Calculations on a free-standing (101) film of 6 cation layers cut from tetragonal (P42/nmc) HfO2 (indexed on a 3.6 × 3.6 × 5.2 Å cell, bare, doped with 2 Sm for Hf and 1 O vacancy per 45 Å² cell, dopants in the middle layers) with one-shot HSE06 on r²SCAN+rVV10 orbitals and geometries (remark: not checked against measurements; the doped film is only metastable) yield a solution energy (taking up bixbyite Sm2O3 and giving off monoclinic HfO2) of -0.206 eV per Sm.